When orthorhombic Nb2C(100) on a hexagonal LaCu2(10-11) substrate is calculated with r²SCAN+rVV10, the work of separation per unit area is 3.30 J m⁻², the shortest nearest-neighbour distance across the interface is 1.96 Å and the contact potential difference Φ(Nb2C) − Φ(LaCu2) is 0.0427 eV.
When monolayer MoS2/Zr(0001) is calculated with r²SCAN+rVV10 (remark: the sheet didn't stay whole), the work of adhesion W_adh for rigid separation is 3.20 J m⁻², the monolayer–substrate separation is 1.80 Å, the contact work function is 4.42 eV and the vacuum level shift on adding the 2D layer is 0.471 eV.
We ran DFT (r2SCAN) on Ti2GaC MAX phase [P63/mmc] and found that its ΔHf is -0.9 eV per atom.
When rhombohedral CaGa2As2(10-14) with an orthorhombic NiSi(111) overlayer is calculated with r²SCAN+rVV10 with HSE06 band edges (remark: this method failed a lab check: a barrier's change between two metals on one substrate), the electron barrier height is 0.756 eV and the hole barrier height is -0.353 eV.